First-principles data

| Compound | Symmetry | Method | Remark | Polycrystalline transverse sound velocity [km s⁻¹] | θ<sub>D</sub>^el [K] |
|---|---|---|---|---|---|
| MgLa<sub>2</sub>FeSeS<sub>5</sub> | #1 | MACE-MPA-0 (machine-learned potential) | - | 1.843 | 223.4 |
| Sr<sub>4</sub>FeCo<sub>3</sub>N<sub>8</sub> | #8 | PET-OMat-S (machine-learned potential) | - | 2.376 | 329.1 |
| TaTi3Ru2Rh2Co4Al4 | Fmm2 | PET-OMat-S (machine-learned potential) | - | 3.132 | 438.0 |
| HfTaMnAu9 | I4/mmm | PET-OMat-S (machine-learned potential) | - | 0.855 | 110.5 |
| CoAg<sub>2</sub>Ni<sub>6</sub>Cu<sub>6</sub> | #42 | EAM (force field) | - | 2.195 | 317.9 |
| Pt<sub>2</sub>AgAuGa<sub>4</sub> | #6 | SevenNet-l3i5 (machine-learned potential) | - | 1.324 | 171.2 |
| Y<sub>8</sub>FeSb<sub>3</sub>Te<sub>2</sub>Se<sub>2</sub> | #12 | SevenNet-l3i5 (machine-learned potential) | - | 2.061 | 225.3 |
| CrPd<sub>3</sub>Cu<sub>3</sub> | #176 | DFT (r2SCAN) | not the ground state | 2.175 | 306.1 |
| ordered Hf<sub>3</sub>Zr<sub>0.5</sub>Ti<sub>0.5</sub>N | #225 | SevenNet-0 (machine-learned potential) | - | 2.015 | 256.1 |
| La<sub>2</sub>YSb<sub>3</sub>O<sub>8</sub>I<sub>2</sub> | #107 | SevenNet-l3i5 (machine-learned potential) | - | 2.110 | 261.7 |
| CdSn3Te4 | Pm-3m | MACE-MPA-0 (machine-learned potential) | - | 1.746 | 182.7 |
| ordered Zn<sub>0.4</sub>Hg<sub>0.6</sub>Se<sub>0.2</sub>Te<sub>0.8</sub> | #5 | Stillinger-Weber (force field) | - | 1.574 | 168.9 |